Computed values

an As vacancy near the interface of Al2O3 on In-terminated InAs(001) (8.2 Å into the InAs from interface 2, the lower cation-terminated (001) face of InAs against Al2O3, at a site bonded to 4 In) was studied in TASK (remark: one site in one model; the same calculation in HSE06 missed its lab check), where its disproportionation energy U_eff for 2 D^q → D^(q+1) + D^(q−1), q = +2 equals -0.66 eV, its disproportionation energy U_eff for 2 D^q → D^(q+1) + D^(q−1), q = +1 equals 1.29 eV and its disproportionation energy U_eff for 2 D^q → D^(q+1) + D^(q−1), q = 0 equals -0.31 eV.

Within RPBE, an individual silver atom adsorbed on the (0001) surface of ruthenium under an equibiaxial compressive strain of 3% (remark: not checked against measurements) is found to have an activation energy for adatom hopping along the easiest direction of 0.051 eV.

The ligand transfer F* + SiI(CH3)3 → I* + SiF(CH3)3, which hands I to a top Zn atom (originally bonded to 4 F and 1 O) on fluorinated wurtzite ZnO(10-10) with 11.9 F/nm² (1.34 nm² cell) was studied in ωB97M-V//r2SCAN+rVV10 (remark: not checked against measurements; the surface is metastable, as it has a lower form), where its reactant adsorption energy before reaction (negative means binding) equals -0.77 eV, its overall reaction energy, separated reactants to separated products equals -1.30 eV, its reaction energy to the adsorbed products, referenced to the separated reactants, excluding desorption equals -1.90 eV and its product desorption energy equals 0.59 eV.

The band of the symmetric N-C stretch of CH3 bonded to N (mixed with the rock of CH3 bonded to N; one mode per cell) at the reacting site after the step N-H* + SiMe2(NMe2)2 → N-SiMe2(NMe2)* + HNMe2 on (0001) surface of β-Si3N4 bearing 6.0 NH2 and 6.0 NH per square nanometer (1.5 nm² cell) was studied in r2SCAN+rVV10 (remark: the product may have lower forms), where its contribution of the assigned motion to the band equals 61 %.